According to r²SCAN+rVV10, the 193Ir Mössbauer spectrum of LaIrSb2 (Cmmm) has an iridium isomer shift referenced to metallic iridium of 0.08 mm/s, a quadrupole splitting (QS) at the Ir site of 5.90 mm/s, a zz component of the Ir electric-field-gradient tensor in its principal axis system of 37.2 ×10²¹ V/m² and an iridium electric field gradient (EFG) asymmetry parameter of 0.40.
At the DFT (r2SCAN) level, the 193Ir Mössbauer spectrum of Pr3Ir4Ge13 (Pm-3n) shows an iridium isomer shift referenced to metallic iridium of -0.15 mm/s, a quadrupole splitting (QS) at the Ir site of 1.47 mm/s, a zz component of the Ir electric-field-gradient tensor in its principal axis system of 9.52 ×10²¹ V/m² and an iridium electric field gradient (EFG) asymmetry parameter of 0.00.
At the DFT (r2SCAN) level, 193Ir Mössbauer spectroscopy of PdGeIrO6 (P-31c, no. 163) shows an iridium isomer shift referenced to metallic iridium of -0.17 mm/s, a quadrupole splitting (QS) at the Ir site of 1.97 mm/s, a zz component of the Ir electric-field-gradient tensor in its principal axis system of 12.7 ×10²¹ V/m² and an iridium electric field gradient (EFG) asymmetry parameter of 0.00.